First-principles data

crystal & space group & system & functional & result \\
\hline
SnGe4C & P3m1 & In replacing Sn, substitution level 1/4 & r2SCAN & substitution energy E_sub -0.17 eV \\
GaAl2SbAs2 & I-4m2 & - & PBE & volume per atom 25.8 Å³/atom \\
RbAlO2 & Pna2_1 & - & PBE & lattice parameter a 5.689 Å; b-axis length 7.959 Å; cell length c 5.702 Å; mass per unit volume 3.716 g/cm³; ⟨dNN⟩ 2.067 Å; separation of the closest pair of atoms 1.773 Å \\
OsRuP4 & P2_1/c & - & PBE & shear sound speed (polycrystalline) 4.386 km s⁻¹; Debye temperature (elastic) 584.7 K \\
Mg & Fm-3m & neutral N interstitial, 27-atom cell & PBE & near-Fermi-level density of states (DOS, window half-width ≈ 0.4 eV) 0.457 states/eV per atom \\
half-Heusler MgPtSb & F-43m & (110) surface, 11.2 Å film & PBEsol & work function 4.16 eV \\
BiTeI & P6_3mc & 2D form, 4-layer & r2SCAN+D4 & me* 0.31 m0 \\
Sc2Ge2S5 & P-3m1 & 2D form, 2-layer & HSE06 & calculated direct band gap 1.425 eV \\
ordered Ga0.5Sc0.5N & R3m & (11-20) face, 9.9 Å thick layer & PBEsol & ⟨dNN⟩ 1.951 Å; film thickness (nucleus to nucleus) 8.498 Å; separation of the closest pair of atoms 1.857 Å \\
ZrTiO4 & I-4m2 & Sc substituting for Ti, under -1% of biaxial strain in the (001) plane, 1 in 5 & LDA & lattice parameter a 3.822 Å; cell length c 10.29 Å; mean distance between the dopant and its 6 nearest neighbours 2.056 Å; lattice volume change on a per-atom basis 1.182 % \\
PtAu & P-6m2 & (11-20) face, 6.9 Å thick layer & PBE & near-Fermi-level density of states (DOS, window half-width ≈ 0.2 eV) 0.735 states/eV per atom \\
MnCo3 & P4/mmm & - & MEAM (force field) & volume per atom 11.2 Å³/atom \\